baddeleyite-type hafnium oxide, C-for-O substitution, net charge +1, electron spin 1/2, host O site with 3 bonds to Hf averaging 2.08 Å, symmetry close to C1 by PBEsol on HSE06 geometries -> N↑ − N↓ summed over all C atoms 0.66 electrons, N↑ − N↓ summed over all Hf atoms 0.09 electrons, N↑ − N↓ summed over all O atoms 0.24 electrons
4H-SiC (P63mc), Fe on Si's site, 4H polytype, charge +2, spin 1, on the hexagonal site of Si, about C3v symmetry by DD-PBE0 on HSE06 geometries (remark: may be spin-contaminated) -> N↑ − N↓ summed over all C atoms -0.60 electrons, N↑ − N↓ summed over all Fe atoms 2.45 electrons, N↑ − N↓ summed over all Si atoms 0.15 electrons
c-silicon, complex of the C interstitial and a Zn substitutional, q = -1, S = 1/2, approximately C_2v symmetry by PBEsol on HSE06 geometries (remark: a lower, rearranged state exists) -> N↑ − N↓ summed over all C atoms 0.40 electrons, N↑ − N↓ summed over all Si atoms 0.58 electrons, N↑ − N↓ summed over all Zn atoms 0.02 electrons
cubic diamond (carbon), F substitutional, charge q = -1, electron spin 1, symmetry ≈ C_3v by r2SCAN on HSE06 geometries -> N↑ − N↓ summed over all C atoms 1.87 electrons, N↑ − N↓ summed over all F atoms 0.13 electrons
alpha-quartz silica (P3_221, No. 154), complex of a P-for-Si substitution and a C-for-O substitution, spin-1 center in the +1 charge state, symmetry close to C1 by PBEsol on HSE06 geometries -> N↑ − N↓ summed over all C atoms 1.59 electrons, N↑ − N↓ summed over all O atoms 0.31 electrons, N↑ − N↓ summed over all P atoms 0.07 electrons, N↑ − N↓ summed over all Si atoms 0.03 electrons
zincite (zinc oxide), C-for-O substitution, spin-1 center in the 0 charge state, symmetry close to C1 by HSE06 -> N↑ − N↓ summed over all C atoms 1.28 electrons, N↑ − N↓ summed over all O atoms 0.33 electrons, N↑ − N↓ summed over all Zn atoms 0.39 electrons
monoclinic zirconia, C interstitial, q = -1, S = 1/2, approximately C1 symmetry by DD-PBE0 on HSE06 geometries (remark: this charge is never the stable one) -> N↑ − N↓ summed over all C atoms 0.56 electrons, N↑ − N↓ summed over all O atoms 0.30 electrons, N↑ − N↓ summed over all Zr atoms 0.14 electrons
beta-Si3N4 (P63/m), C on N's site next to interstitial O, charge 0, spin 1/2, on the N site with 3 Si at a mean 1.74 Å, about Cs symmetry by r2SCAN on HSE06 geometries -> N↑ − N↓ summed over all C atoms 0.13 electrons, N↑ − N↓ summed over all N atoms 0.12 electrons, N↑ − N↓ summed over all O atoms 0.63 electrons, N↑ − N↓ summed over all Si atoms 0.11 electrons